Relaxed structures from a DFT study of interstitial O near the interface of amorphous HfO2 on amorphous InGaZnO4

They can include metastable forms and reference structures, such as a clean host or a free molecule. Learned potentials proposed many of the starting structures, and made any amorphous part.

A periodic cell (Ga20Hf40In20O161Zn20, charge +1, net moment 1 μB), relaxed in HSE06:
261
Lattice="11 0 0 0 11 0 0 0 26.3517" pbc="T T T"
O 7.84 1.033 0.038
O 6.005 8.402 0.118
In 1.701 9.325 0.233
O 5.131 0.09 0.443
O 4.304 5.714 0.473
Ga 0.924 4.361 0.712
O 3.382 8.234 0.692
In 9.473 2.194 0.82
O 10.413 5.649 0.882
Zn 5.197 2.034 0.98
O 0.157 8.01 1.086
O 7.667 9.783 1.482
Zn 6.946 7.521 1.619
O 7.172 5.447 1.674
In 9.685 9.525 1.834
In 4.788 9.554 1.768
O 0.688 10.33 1.798
In 1.853 1.047 1.931
O 1.905 5.489 1.868
Zn 7.246 0.608 2.011
O 0.889 2.933 2.041
O 3.645 2.122 2.199
Ga 8.996 5.558 2.21
O 6.598 2.471 2.3
O 8.759 7.479 2.307
Ga 0.597 6.76 2.39
O 9.28 3.711 2.539
In 3.559 6.68 2.538
O 9.17 0.988 2.698
O 5.338 7.789 2.828
O 3.148 10.404 2.814
Zn 2.909 3.744 2.926
Zn 6.148 4.248 2.88
O 1.849 7.851 3.162
O 5.871 10.853 3.283
O 4.464 4.886 3.431
O 10.422 5.952 3.604
Ga 1.514 9.64 3.576
Zn 4.244 0.846 3.659
Zn 8.164 2.533 3.683
In 0.072 3.882 3.804
O 10.249 9.34 3.906
O 1.115 0.54 4.072
O 1.927 4.245 4.532
O 7.65 6.083 4.548
In 9.099 7.648 4.528
In 10.096 0.4 4.605
In 5.788 7.254 4.825
Ga 6.751 10.422 4.831
O 6.938 3.36 4.947
O 3.657 6.822 4.902
O 7.266 8.722 5.03
O 3.247 1.74 5.087
O 10.242 2.64 5.224
O 8.098 0.628 5.362
O 1.987 9.404 5.431
In 3.622 4.787 5.612
O 5.491 0.171 5.945
O 3.961 2.662 5.914
Ga 7.29 4.889 5.89
Zn 5.78 2.158 5.967
In 1.857 0.503 6.123
Ga 2.948 7.993 6.101
O 5.643 5.636 6.314
O 9.886 7.51 6.478
O 10.868 10.752 6.53
O 4.716 8.447 6.673
Zn 0.336 8.794 6.814
Ga 10.704 3.079 6.96
Ga 7.99 1.019 7.193
Ga 4.809 10.178 7.328
O 8.333 4.9 7.41
O 1.793 7.468 7.402
O 0.082 4.792 7.46
O 1.026 1.909 7.628
Ga 9.756 6.104 7.61
O 6.623 2.16 7.696
O 3.276 4.68 7.665
O 3.074 10.687 7.687
Zn 5.512 6.972 7.764
O 9.309 2.216 7.859
Zn 1.714 5.682 8.177
O 8.566 10.612 8.182
In 10.497 0.417 8.557
O 7.18 7.293 8.687
O 5.822 10.45 8.787
O 0.597 9.539 8.867
In 7.804 3.485 8.957
Zn 2.103 2.289 9.145
In 7.533 9.209 9.24
Ga 4.203 4.57 9.303
O 4.53 6.478 9.339
Ga 2.388 9.989 9.275
Zn 5.531 1.35 9.388
O 10.257 6.676 9.356
O 3.991 2.696 9.539
O 6.122 4.504 10.01
O 3.647 8.921 10.049
Ga 10.885 8.344 10.104
O 2.412 5.432 10.19
O 2.139 0.476 10.264
O 7.165 1.966 10.301
O 10.103 0.964 10.491
O 8.991 3.981 10.634
In 6.346 6.625 10.565
Ga 3.168 7.155 10.611
O 9.258 9.034 10.617
Ga 9.631 5.697 10.813
O 1.413 2.762 10.94
O 1.392 7.926 11.094
O 6.467 8.819 11.053
O 5.025 0.621 11.217
Ga 4.883 9.81 11.191
In 8.305 0.664 11.38
In 3.413 1.846 11.548
Zn 0.686 0.635 11.604
O 8.181 6.456 11.628
Zn 6.78 3.368 11.708
Ga 1.726 4.402 11.672
O 10.995 5.183 11.926
O 4.574 6.763 11.933
O 3.539 3.907 12.149
In 9.844 3.228 12.474
In 8.596 8.463 12.559
O 0.296 9.96 12.586
O 7.933 2.167 12.907
Ga 4.485 5.223 12.902
O 4.242 9.411 12.86
Ga 1.048 8.329 12.979
O 8.074 10.512 13.033
O 10.801 1.594 13.228
O 6.207 4.534 13.173
O 2.655 1.024 13.301
O 10.391 7.479 13.358
O 2.01 6.704 13.46
O 1.224 3.935 13.6
Zn 5.528 8.235 13.55
Zn 7.773 5.807 13.73
O 7.248 7.644 13.847
O 9.4 4.602 14.001
Zn 10.303 10.744 13.971
Hf 0.232 5.721 14.131
Zn 3.246 10.338 14.177
Hf 1.463 2.138 14.464
Hf 7.447 0.968 14.645
O 4.265 5.511 14.728
O 1.845 8.852 14.762
O 5.684 2.258 15.09
Hf 2.988 7.129 15.277
Hf 5.682 4.236 15.406
O 4.72 8.191 15.367
O 8.996 10.897 15.4
O 0.696 0.317 15.528
O 8.473 2.361 15.727
O 7.354 5.2 15.687
O 6.109 10.825 15.736
O 2.912 2.621 15.846
O 1.653 5.656 15.836
O 0.145 2.797 15.941
O 10.212 6.01 15.918
O 3.361 10.736 16.077
Hf 9.189 4.276 16.203
Hf 4.539 1.256 16.526
Hf 10.038 1.166 16.584
Hf 1.305 9.72 16.719
Hf 5.85 9.038 16.797
O 7.513 8.02 16.955
O 2.403 7.842 17.148
O 10.809 8.246 17.146
O 5.405 4.298 17.347
Hf 0.602 6.397 17.45
Hf 1.771 3.342 17.471
O 10.88 4.325 17.665
O 10.476 10.59 17.821
O 5.1 7.408 17.943
O 5.861 1.464 18.045
O 8.312 4.615 17.977
Hf 9.046 8.738 18.144
Hf 6.752 6.108 18.16
O 9.34 1.964 18.309
O 3.482 2.27 18.256
O 2.253 10.231 18.359
O 5.094 9.919 18.529
O 1.044 1.946 18.627
O 2.101 5.134 18.557
O 7.951 10.378 18.562
Hf 3.54 8.487 19.011
Hf 5.227 3.208 19.135
O 8.127 7.178 19.222
Hf 9.817 3.763 19.309
O 10.586 6.116 19.336
Hf 9.662 0.394 19.642
Hf 6.309 0.236 19.74
Hf 2.553 0.826 19.655
O 5.857 5.285 19.724
O 1.669 7.749 19.698
O 9.98 8.944 19.98
O 6.834 2.498 20.174
O 4.553 1.253 20.366
Hf 1.37 5.741 20.372
O 0.514 0.159 20.611
O 8.64 4.764 20.567
O 2.985 9.906 20.617
O 0.421 4.004 20.723
O 4.264 7.594 20.675
O 9.699 2.172 20.758
O 4.157 3.818 20.753
O 8.095 0.147 20.919
Hf 9.252 6.676 20.924
Hf 0.803 9.107 21.026
O 2.267 1.978 21.358
O 5.975 9.906 21.448
Hf 4.663 5.704 21.556
Hf 7.498 3.552 21.737
O 0.158 7.011 21.757
Hf 0.381 2.199 21.855
O 7.89 7.796 21.895
O 2.544 5.921 21.981
Hf 4.171 9.213 22.238
Hf 4.119 2.292 22.264
O 6.476 5.201 22.333
Hf 7.883 9.763 22.388
O 2.074 8.666 22.599
O 10.048 9.546 22.572
O 4.003 0.211 22.832
O 6.138 2.406 22.869
O 8.925 5.635 22.889
O 4.127 4.261 23.139
O 5.07 7.363 23.13
O 8.673 2.897 23.243
Hf 1.526 6.945 23.437
O 0.616 0.804 23.456
O 0.376 3.367 23.515
Hf 7.213 6.718 23.574
O 8.486 0.106 23.997
O 7.218 8.745 24.114
O 3.28 2.14 24.282
Hf 9.707 4.388 24.314
Hf 10.385 10.412 24.355
Hf 7.287 1.957 24.548
O 3.921 9.266 24.508
O 6.094 0.285 24.551
O 0.068 6.02 24.567
O 2.938 6.298 24.726
Hf 4.097 0.246 24.856
O 0.607 8.63 24.877
Hf 1.186 2.062 25.009
O 5.79 5.805 25.009
Hf 4.005 4.268 25.063
O 8.439 6.324 25.287
Hf 4.51 7.456 25.305
O 8.283 3.538 25.617
O 5.572 3.06 25.701
Hf 10.133 7.275 25.829
O 9.28 9.233 25.84
Hf 7.258 10.007 25.767
O 10.729 0.85 25.895
O 10.775 3.373 25.95
O 2.28 3.684 25.979
O 2.336 0.391 26.087
Zn 6.966 4.814 26.219

A periodic cell (Ga40Hf80In40O321Zn40), relaxed in HSE06:
521
Lattice="11 11 0 -11 11 0 0 0 26.3517" pbc="T T T"
O -4.955 8.44 0.121
O 6.043 8.419 0.104
O -3.09 12.095 0.058
O 7.889 12.075 0.056
In -9.295 9.336 0.224
In 1.708 9.308 0.256
O 4.367 5.721 0.405
O 4.351 16.742 0.429
O -5.847 11.124 0.481
O 5.177 11.095 0.477
O -7.588 8.287 0.646
Ga 0.842 4.329 0.714
O 3.424 8.273 0.657
Ga 0.857 15.327 0.708
O -0.655 5.585 0.85
In -1.433 2.123 0.909
In -1.401 13.114 0.903
O -0.598 16.621 0.851
Zn 5.204 13.035 0.996
Zn -5.819 13.058 0.998
O 0.181 7.942 1.139
O 0.186 18.975 1.105
O -3.288 9.819 1.481
O 7.649 9.793 1.504
Zn -4.07 7.459 1.58
Zn 6.949 7.487 1.586
O -3.813 16.432 1.649
O -3.833 5.415 1.668
In -6.182 9.561 1.775
In 4.835 9.558 1.803
O -10.285 10.294 1.827
In -1.316 20.516 1.84
O 1.82 5.379 1.946
In -1.299 9.463 1.879
O 0.715 10.279 1.865
In -9.146 12.037 1.932
In 1.871 12.023 1.904
O 0.703 2.822 1.98
Zn -3.741 11.624 2.019
O 0.738 13.814 1.97
O 1.824 16.349 1.988
Zn 7.243 11.602 2.051
Ga -2.014 5.519 2.206
In 3.631 6.586 2.169
O -7.394 13.162 2.214
O 3.62 13.153 2.197
Ga -1.997 16.532 2.174
In 3.606 17.61 2.186
O -2.273 7.45 2.32
O -2.236 18.451 2.288
O -4.452 13.443 2.377
O 6.558 13.418 2.392
Ga 0.628 17.762 2.442
Ga 0.658 6.761 2.5
O -1.803 3.679 2.641
O -1.73 14.705 2.559
O 9.203 11.905 2.673
O -1.805 11.976 2.749
O 5.328 7.746 2.783
O -5.684 7.752 2.775
O -7.817 10.424 2.824
O 3.199 10.448 2.797
Zn 2.949 14.781 2.908
Zn 6.171 15.23 2.902
Zn -4.843 15.257 2.85
Zn 2.937 3.793 2.951
O 1.992 7.828 3.125
O 1.959 18.824 3.092
O -5.11 10.834 3.308
O 4.492 4.936 3.429
O 5.839 10.834 3.39
O 4.486 15.908 3.471
O -0.579 5.943 3.619
Ga -9.411 9.604 3.558
Ga 1.661 9.62 3.579
Zn -6.719 11.877 3.643
O -0.555 16.93 3.616
Zn 4.239 11.939 3.688
Zn -2.813 13.511 3.717
In 0.047 3.846 3.789
Zn 8.103 13.459 3.832
In 0.097 14.852 3.774
O -0.783 9.296 3.949
O -0.766 20.28 3.905
O -9.87 11.514 4.081
O 1.205 11.568 4.099
O 1.905 4.149 4.548
O -3.398 5.998 4.538
In -1.958 7.603 4.534
O -3.365 17.007 4.522
In -1.934 18.599 4.508
In 10.109 11.347 4.578
In -0.831 11.363 4.619
O 1.978 14.996 4.589
In -5.278 7.186 4.746
In 5.733 7.135 4.75
Ga -4.23 10.38 4.848
Ga 6.791 10.352 4.857
O 3.651 6.78 5.029
O -3.797 8.649 5.025
O 7.222 8.621 4.992
O -4.016 14.292 5.009
O 3.614 17.824 4.958
O -7.722 12.697 5.114
O 6.753 14.274 5.053
O -0.804 2.619 5.206
O 8.121 11.65 5.248
O -0.748 13.625 5.203
O -9.04 9.37 5.436
O 2.081 9.422 5.429
O -2.854 11.556 5.369
O 3.733 12.685 5.386
In 3.578 4.771 5.636
In 3.605 15.832 5.561
Ga -3.788 4.826 5.899
O -7.035 13.651 5.93
Ga -3.697 15.846 5.902
O -5.447 11.162 5.991
Zn -5.221 13.145 5.994
In -9.173 11.498 6.123
In 2.032 11.583 6.085
Zn 5.415 13.139 6.072
Ga 2.971 7.995 6.171
Ga 2.95 19 6.151
O -5.406 5.628 6.317
O 5.943 11.058 6.348
O -5.348 16.562 6.335
O -1.135 7.503 6.472
O -0.028 10.752 6.524
O -1.119 18.473 6.457
O -0.158 21.705 6.508
O -6.302 8.476 6.703
O 4.719 8.437 6.774
Zn 0.335 8.801 6.777
Zn 0.326 19.757 6.783
Ga -0.273 14.051 6.932
Ga -0.401 3.049 6.952
Ga 7.707 11.958 7.097
Ga -3.008 12.001 7.176
O -2.715 4.899 7.401
O 1.746 7.474 7.416
Ga -6.198 10.196 7.352
O 0.102 15.768 7.428
O -2.653 15.882 7.424
O 1.791 18.428 7.435
O 0.016 4.759 7.468
Ga 4.86 10.11 7.501
O 0.936 1.888 7.625
Ga -1.287 6.097 7.599
O 1.069 12.913 7.604
O 3.284 15.495 7.582
Ga -1.225 17.074 7.597
O 3.207 4.651 7.683
Zn -5.468 7.006 7.727
O -7.944 10.703 7.681
O 3.127 10.693 7.723
O -4.365 13.137 7.723
O 6.444 13.229 7.714
O -1.845 2.164 7.771
Zn 5.532 6.914 7.752
O -1.672 13.193 7.837
O 8.417 10.598 8.114
Zn 1.751 16.61 8.13
Zn 1.653 5.675 8.173
O -2.427 10.587 8.162
In -0.487 11.399 8.516
In 10.349 11.389 8.467
O -3.823 7.296 8.685
O 7.171 7.271 8.71
O -5.198 10.446 8.827
O 0.563 20.541 8.841
In -3.224 3.459 8.922
O 0.595 9.538 8.881
In -3.182 14.463 8.964
Zn 2.052 2.273 9.123
O 5.729 10.396 9.069
In -3.471 9.213 9.247
Zn 2.071 13.272 9.174
Ga 4.162 4.555 9.306
O 4.522 6.445 9.338
O -0.763 6.67 9.344
In 7.539 9.176 9.282
Ga -8.652 9.993 9.258
Ga 2.377 9.984 9.283
Ga 4.214 15.544 9.258
O 4.493 17.451 9.253
O -0.754 17.66 9.339
Zn -5.47 12.357 9.405
Zn 5.496 12.379 9.454
O -7.043 13.681 9.528
O 3.956 13.694 9.572
O -7.378 8.917 10.013
O 3.628 8.901 10.048
O -4.884 15.472 10.02
O 6.096 15.504 9.993
Ga -0.125 8.334 10.096
O 2.402 16.393 10.125
Ga -0.115 19.324 10.071
O 2.384 5.434 10.191
O -8.868 11.471 10.266
O 2.154 11.471 10.287
O -3.826 12.95 10.313
O 7.157 12.976 10.294
O 10.058 11.926 10.423
In -4.683 6.619 10.542
O -0.882 11.938 10.457
Ga 3.148 18.137 10.54
O -2.033 3.972 10.614
In 6.33 6.588 10.573
Ga 3.156 7.147 10.612
O -1.753 9.023 10.615
O -1.977 14.963 10.624
O -1.736 20.011 10.606
Ga -1.396 5.688 10.795
Ga -1.374 16.691 10.802
O 1.377 2.761 10.922
O -4.558 8.801 11.043
O 1.379 13.755 10.956
O 1.372 7.917 11.096
O 6.482 8.771 11.109
Ga 4.918 9.844 11.121
O 1.386 18.904 11.064
Ga -6.137 9.805 11.16
O -5.994 11.619 11.222
O 5.044 11.671 11.319
In -2.662 11.665 11.384
In 8.287 11.68 11.378
Zn 0.637 0.638 11.546
In -7.616 12.836 11.534
O -2.843 6.449 11.616
Zn 0.678 11.624 11.604
In 3.398 12.854 11.586
Ga 1.708 15.407 11.65
O -2.825 17.431 11.628
Ga 1.702 4.397 11.662
Zn -4.235 14.349 11.713
Zn 6.774 14.381 11.695
O -0.031 5.182 11.914
O -6.461 6.744 11.86
O 4.556 6.744 11.934
O 0.003 16.212 11.914
O 3.516 3.9 12.134
O 3.491 14.922 12.175
In -1.165 3.242 12.47
In -1.145 14.239 12.484
In -2.43 19.455 12.548
In -2.406 8.458 12.555
O 0.266 9.953 12.579
O 0.307 20.969 12.562
O -6.772 9.406 12.84
O 4.236 9.424 12.798
Ga 4.462 5.205 12.905
O -3.063 13.17 12.906
O 7.925 13.18 12.899
Ga 4.462 16.244 12.889
Ga 1.041 8.332 12.974
O -2.948 10.506 13.023
O 8.077 10.515 13.019
Ga 1.046 19.335 12.954
O 6.18 15.543 13.149
O -0.207 1.592 13.19
O -0.218 12.582 13.223
O -4.812 15.525 13.169
O -8.336 12.04 13.31
O 2.626 12.019 13.316
O -0.616 18.497 13.347
O -0.619 7.48 13.357
O 2.006 17.717 13.448
O 2 6.704 13.454
Zn 5.509 8.234 13.488
O 1.205 3.936 13.588
Zn -5.457 8.293 13.561
O 1.173 14.93 13.603
Zn -3.25 5.802 13.713
Zn -3.243 16.805 13.726
O -3.76 7.645 13.838
O 7.227 7.639 13.843
Zn 10.299 10.743 13.948
O -1.612 4.61 13.994
Zn -0.702 10.738 13.98
O -1.607 15.617 13.992
Hf 0.222 5.727 14.127
Hf 0.227 16.74 14.125
Zn -7.757 10.347 14.167
Zn 3.273 10.33 14.155
Hf 1.452 2.136 14.458
Hf 1.442 13.138 14.475
Hf -3.568 11.975 14.638
Hf 7.432 11.978 14.635
O 4.25 5.507 14.728
O 1.844 8.861 14.744
O 4.262 16.543 14.714
O 1.842 19.869 14.746
O -5.33 13.263 15.088
O 5.665 13.271 15.087
Hf 2.984 7.141 15.267
O 4.712 8.206 15.328
Hf 2.985 18.159 15.269
O -6.281 8.22 15.366
O -2.024 10.896 15.393
O 8.987 10.905 15.378
Hf -5.326 15.24 15.409
Hf 5.66 15.25 15.407
O -10.314 11.33 15.507
O 0.68 11.323 15.522
O -3.658 5.197 15.662
O -4.902 10.834 15.731
O 6.101 10.84 15.728
O -2.545 13.367 15.719
O 8.452 13.367 15.716
O -3.653 16.204 15.679
O 1.643 5.669 15.826
O -8.107 13.627 15.845
O 2.894 13.631 15.85
O 1.649 16.685 15.82
O 0.121 2.807 15.925
O -0.799 6.019 15.909
O 0.12 13.797 15.947
O -0.794 17.022 15.909
O 3.358 10.746 16.057
O -7.651 10.753 16.069
Hf -1.82 4.282 16.194
Hf -1.81 15.282 16.195
Hf -6.469 12.27 16.535
Hf 4.533 12.268 16.532
Hf -0.977 1.174 16.566
Hf -0.985 12.167 16.579
Hf -9.689 9.746 16.72
Hf 1.314 9.738 16.718
Hf 5.842 9.04 16.772
Hf -5.147 9.052 16.807
O -3.481 8.041 16.945
O 7.516 8.05 16.933
O 2.404 7.861 17.135
O -0.191 8.263 17.133
O 2.402 18.867 17.14
O -0.192 19.265 17.131
O -5.604 15.289 17.343
O 5.391 15.298 17.343
Hf 0.596 6.412 17.441
Hf 0.6 17.418 17.44
Hf 1.767 3.357 17.474
Hf 1.768 14.354 17.484
O -0.12 4.341 17.651
O -0.115 15.345 17.654
O -0.515 10.605 17.812
O 10.491 10.612 17.8
O -5.897 7.424 17.937
O 5.1 7.415 17.914
O -2.694 4.627 17.957
O -5.143 12.477 18.047
O 5.857 12.48 18.045
O -2.687 15.619 17.959
Hf -1.953 8.754 18.141
Hf -1.956 19.757 18.132
Hf -4.254 6.116 18.17
Hf -4.25 17.111 18.156
O -1.661 1.975 18.292
O -1.665 12.969 18.301
O -7.522 13.288 18.259
O 3.477 13.284 18.262
O -8.744 10.264 18.359
O 2.26 10.266 18.351
O 2.1 5.152 18.546
O -5.9 9.937 18.532
O 5.105 9.929 18.51
O 2.104 16.153 18.548
O 1.04 1.982 18.645
O -3.046 10.394 18.557
O 7.963 10.403 18.55
O 1.038 12.986 18.661
Hf -7.456 8.51 19.022
Hf 3.549 8.506 19.01
O -2.871 7.192 19.215
Hf -5.777 14.218 19.156
Hf 5.22 14.219 19.158
O -2.869 18.19 19.2
Hf -1.173 3.764 19.297
O -0.412 6.144 19.317
Hf -1.169 14.76 19.298
O -0.409 17.146 19.316
Hf -1.32 11.398 19.645
Hf 9.679 11.404 19.635
O -5.163 5.295 19.71
O 1.67 7.775 19.685
Hf 6.316 11.255 19.741
Hf -8.438 11.848 19.68
Hf 2.564 11.845 19.682
O -5.157 16.295 19.7
O 1.67 18.777 19.691
Hf -4.684 11.26 19.753
O -1.012 8.997 19.964
O -1.011 20 19.955
O -4.16 13.508 20.18
O 6.839 13.513 20.176
Hf 1.376 5.769 20.365
O -6.44 12.279 20.372
O 4.561 12.275 20.37
Hf 1.374 16.771 20.365
O -2.366 4.765 20.528
O -2.362 15.763 20.525
O -8 9.931 20.617
O 3 9.925 20.61
O -10.468 11.179 20.607
O 0.534 11.174 20.612
O -1.284 2.185 20.739
O 0.416 4.037 20.716
O -6.741 7.602 20.666
O 4.262 7.599 20.653
O -1.283 13.183 20.744
O 0.418 15.037 20.719
O -6.829 14.833 20.787
O 4.173 14.829 20.796
Hf -1.743 6.667 20.915
O -2.888 11.165 20.921
O 8.108 11.17 20.91
Hf -1.744 17.668 20.906
Hf 0.806 9.126 21.028
Hf 0.8 20.132 21.03
O -5.006 9.924 21.445
O 5.99 9.921 21.432
O -8.725 13.004 21.38
O 2.278 13 21.382
Hf 4.667 5.724 21.586
Hf 4.663 16.723 21.594
Hf -3.479 3.561 21.743
O 0.16 7.029 21.739
Hf -3.474 14.56 21.743
O 0.157 18.034 21.738
Hf 0.384 2.234 21.865
O -3.073 7.824 21.871
Hf 0.387 13.232 21.865
O -3.074 18.826 21.859
O 2.543 5.933 21.973
O 2.541 16.929 21.976
Hf 4.188 9.226 22.246
O -4.5 5.218 22.29
Hf -6.812 9.233 22.253
Hf -6.874 13.336 22.317
Hf 4.126 13.331 22.323
O -4.495 16.22 22.278
Hf -3.096 9.773 22.389
Hf 7.901 9.776 22.377
O 2.08 8.689 22.595
O -0.922 9.552 22.571
O 2.08 19.692 22.595
O -0.931 20.562 22.561
O -2.061 5.616 22.845
O -6.953 11.236 22.844
O 4.041 11.226 22.841
O -2.06 16.618 22.839
O -4.837 13.438 22.888
O 6.161 13.435 22.888
O -5.919 7.392 23.089
O 5.083 7.392 23.077
O -2.276 2.878 23.223
O 4.142 4.288 23.202
O -2.273 13.876 23.224
O 4.139 15.285 23.214
O 0.602 0.816 23.446
Hf 1.533 6.963 23.436
Hf 1.534 17.966 23.431
O 0.402 3.387 23.518
O 0.604 11.814 23.451
O 0.407 14.386 23.517
Hf -3.758 6.728 23.559
Hf -3.754 17.733 23.551
O -2.484 11.103 24.021
O 8.502 11.12 24.004
O -3.765 8.769 24.107
O 7.239 8.776 24.099
Hf -1.313 4.409 24.325
O -7.747 13.122 24.296
O 3.246 13.104 24.297
Hf -1.312 15.418 24.319
Hf -0.59 10.401 24.367
Hf 10.391 10.419 24.36
O -7.031 9.281 24.498
O 3.968 9.267 24.492
O 0.094 6.013 24.57
O -4.873 11.325 24.596
O 6.112 11.324 24.585
Hf -3.673 13 24.562
Hf 7.331 12.984 24.556
O 0.095 17.023 24.563
O 2.951 6.34 24.684
O 2.953 17.355 24.689
O -5.117 5.866 24.895
O 0.633 8.62 24.897
Hf 4.116 11.234 24.869
Hf -6.874 11.252 24.873
O -5.109 16.866 24.872
O 0.613 19.639 24.874
Hf 1.192 2.057 24.998
Hf 1.197 13.062 24.991
Hf 3.964 4.357 25.163
O -2.508 6.372 25.231
Hf 3.979 15.373 25.175
O -2.5 17.381 25.226
Hf -6.426 7.439 25.307
Hf 4.576 7.424 25.301
O -2.797 3.625 25.54
O -2.799 14.646 25.527
O -5.466 14.099 25.743
Hf -0.839 7.256 25.844
Hf -3.692 10.029 25.771
Hf 7.271 10.028 25.775
O 5.53 14.103 25.757
Hf -0.838 18.281 25.827
O -0.21 0.794 25.91
O -0.289 3.321 25.921
O -1.684 9.223 25.856
O -0.195 11.793 25.922
O -0.283 14.333 25.917
O -1.703 20.251 25.873
O 2.226 3.691 25.997
O 2.238 14.698 25.993
O -8.63 11.384 26.112
O 2.373 11.362 26.123
Zn -4.185 4.793 26.23
Zn -4.194 15.806 26.218
